amorphous oxide with a metal composition of In:Ga:Zn = 1:2:1, In atom (bonded to 5 O; to 6 O without the defect; 2.63 Å from the defect) at an O vacancy (charge +2; the missing O was bonded to 1 In, 1 Ga and 2 Zn; nearest metals Ga at 2.5 Å, In at 2.6 Å, Zn at 2.6 Å, Zn at 3.4 Å and Ga at 3.5 Å); r2SCAN (remark: not checked against measurements; a learned potential made the glass; without the cell's charged background, about 0.2 eV higher per unit of positive charge; with the core hole its sign may differ); In 1s binding energy shift in the initial-state approximation, relative to the In mean in the pristine film: 0.39 eV; initial-state indium 1s core-electron binding energy minus that of the same atom without the defect: 0.28 eV
cubic diamond (C), point defect $\mathrm{Cl_{C}}$, net spin moment: 1 μB for charge +2, 2 μB for charge +1; HSE06 (remark: the spin is unsure; the carrier changes its orbital on the way; such barriers missed their lab check, and real ones can be far lower); nonradiative hole capture barrier in the Marcus approximation, charge state +1 before capture: 0.15 eV
β-Si$_3$N$_4$(0001) terminated with 6.0 NH$_2$ and 6.0 NH groups per nm², reaction Ga-N-H* + AlCl3 → Ga-N-AlCl2* + HCl (next cycle's ligand exchange; following N-H* + GaMe3 → N-GaMe2* + CH4 and then N-GaMe2* + NH3 → N-GaMe(NH2)* + CH4 and then N-GaMe(NH2)* + NH3 → N-Ga(NH2)2* + CH4; the grafted Ga is bonded to one N and one NH2 of the surface), slab area 1.50 nm² per cell; r2SCAN+rVV10 (remark: not checked against measurements; other bonds change too); reaction energy from separated reactants to separated products: -0.71 eV; reaction energy from isolated reactants to adsorbed products (before desorption): -2.64 eV; energy of desorption of the volatile reaction product: 1.93 eV
dimerized Si$_{0.5}$Ge$_{0.5}$(100) (2×1) with one Cl adsorbed on every dimer atom, one impact of a neutral 50 eV Ar atom, normal incidence, aimed 0.1 Å from the highest Si atom, on a line passing 0.64 Å from an Cl 1.9 Å above the top and 0.10 Å from an Si at the top, slab at 0 K; r2SCAN molecular dynamics (remark: the slab is thin for this impact; one trajectory, not a mean); max. Ar depth relative to the highest host atom (positive below, negative above): -1.24 angstrom
α-cristobalite SiO2(101) with 4.9 single silanols per nm², band of the Si-O stretch of OH bonded to In and Si (one mode per cell) at the reacting site after the step O-SiMe3* + InMe3 → O-InMe2* + SiMe4 (earlier: SiMe3(NMe2) binds at O-H and loses NMe2 as HNMe2), 1.6 nm² cell; PBEsol (remark: such values missed their lab check in r2SCAN+rVV10; another conformer than in r2SCAN+rVV10; the product may have lower forms); vibrational frequency in the harmonic approximation: 843 cm^-1
Zr at the bcc Mo Σ13 (431)[$\bar{1}$11] symmetric tilt boundary, solute coverage of one atom per 1.01 nm²; r2SCAN (remark: only its sign was checked against measurements); Rice-Wang change in cleavage work per impurity atom (negative when embrittling), impurity left in place on cleavage: -0.08 eV; change in work of separation per area, solute retained at the site exposed by cleavage: -0.01 J/m2
an extra B atom in amorphous WN, mean over cells, without zero-point energy; r2SCAN (remark: not checked against measurements; one hop may have a higher saddle; an unconverged hop may be higher; for H in metallic glasses such barriers are mostly above the measured ones; a learned potential made the glass); apparent activation energy of permeation per atom, α-rhombohedral B reference: 2.14 eV
monoclinic ZrO2 [P21/c], Sr on Zr's site next to a vacancy of O, charge -1, spin 1/2, on the O site with 3 Zr at a mean 2.09 Å, about C1 symmetry; PBEsol on HSE06 geometries; total spin population on the O atoms: 0.30 electrons; total spin population on the Sr atoms: 0.14 electrons; total spin population on the Zr atoms: 0.56 electrons
Ti$_2$CN [No. 141], diffusion of interstitial Nb, alloy with an ordered atomic arrangement; r2SCAN; Bader charge of Nb in the lowest-energy configuration: 1.89 e; Nb magnetic moment in the lowest-energy configuration: 0 Bohr magnetons; ΔV$_{rel}$ (ground state): 25.0 Å3; shortest Nb-C distance in the lowest-energy state: 2.13 angstrom; shortest Nb-N distance in the lowest-energy state: 2.16 angstrom
gaseous IrH(hfac)(NH2)(CO)2, hfac: hexafluoroacetylacetonate; ωB97X-D3(BJ); net dipole moment: 2.78 D
unpassivated germanium (100) in the p(2×2) tilted-dimer structure, Ta atom (bonded to 5 Cl, and to Ge of the surface) of intact adsorbed TaCl5, θ = 0.78 nm⁻²; HSE06 ΔSCF on r2SCAN+rVV10 geometries (remark: its lab check passed, but had no case like this; its calibration, in a metal, may not carry over; less sure, as electrons probably drifted into a level that the hole pulls down; less sure for a transition metal in a compound); E$_B$(Ta 4f7/2) (adsorbate-free surface E$_{vac}$ = 0, calibrated to one experimental line): 30.61 eV
In-Ga-O in the amorphous phase (In:Ga at. ratio 2:1), O atom (bonded to 2 In and 1 Ga; 2.66 Å from the defect) at an O vacancy holding one H (charge -1; as H on metal; the missing O was bonded to 2 In and 1 Ga; nearest metals Ga at 1.8 Å, In at 2.0 Å, In at 2.4 Å, In at 3.4 Å and In at 3.5 Å); HSE06 on r2SCAN geometries (remark: such values missed their lab check; a learned potential made the glass; it may ionize in a larger cell; metals trap two of the electrons, and in HSE06 such forms are almost never as stable as charge +1; includes a lasting rearrangement of the glass); nuclear quadrupole coupling constant C_Q of ¹⁷O: 4.06 MHz
TiCl$_4$/C54-TiSi$_2$(111) (Si termination, N(CH$_3$)$_2$ precoverage 3.7 nm⁻²), cell cross-section 1.36 nm^2; rev-vdW-DF2 (remark: this method missed its lab check on clean surfaces; it binds differently on the clean surface); ΔΔE_ads vs. clean surface (positive = weaker binding): 0.10 eV
cubic In$_2$O$_3$, ($\mathrm{Ga_{In}}$–$\mathrm{F_{i}}$) defect complex, ground-state configuration in each charge state; DD-r2SCAN (remark: the supercell may bias an open shell's anisotropy; not checked against measurements); lowest eigenvalue of the elastic dipole tensor in charge state 0 (positive for lattice expansion): -5.2 eV; intermediate eigenvalue of the elastic dipole tensor in charge state 0 (positive for lattice expansion): -0.6 eV; largest principal value of the elastic dipole tensor in charge state 0 (positive for lattice expansion): 3.8 eV
zinc blende InP [No. 216], ($\mathrm{Mg_{In}}$–$\mathrm{P_{In}}$) defect complex, charge 0, spin 1/2, about C1 symmetry, nucleus: P with 3 P at 2.23 to 2.27 Å, part of the defect, 2.64 Å from the atom with the most spin; DD-PBE0 on HSE06 geometries; Voronoi atomic spin population ρ: 0.165 electrons
theta-Al2O3 [C2/m], Ga on Al's site next to Hf on Al's site, charge 0, spin 1/2, on the Al site with 4 O at a mean 1.77 Å and the Al site with 6 O at a mean 1.93 Å, about C1 symmetry, nucleus: Ga with 4 O at 1.86 to 1.87 Å, part of the defect, 2.93 Å from the atom with the most spin; r2SCAN on HSE06 geometries (remark: this charge is never the stable one); ⁶⁹Ga quadrupolar coupling constant C$_Q$: 15.5 MHz; Voronoi atomic spin population ρ: 0.167 electrons